First-principles data

1. Cs₂NaYbBr₆ double perovskite: r2SCAN+rVV10 calculated band gap 0.30 eV
2. ScTaPt₆ in P4/mmm, no. 123: DFT-r2SCAN calculated band gap with spin-orbit coupling 0.00 eV